Calculated properties

Mn atom at the [1$\bar{2}$10]-axis symmetric tilt grain boundary on the (10$\bar{1}$3) plane of hcp Ru, most energetically favourable site, 1 impurity atom per 0.67 nm² by DFT (r2SCAN) -> distance from the Mn solute to the nearest Ru atom 2.50 Å, Bader charge of the Mn solute 0.70 e, μ$_{Hirshfeld}$(Mn solute) 3.23 Bohr magnetons, atomic volume of the Mn solute (Voronoi) 14.0 Å3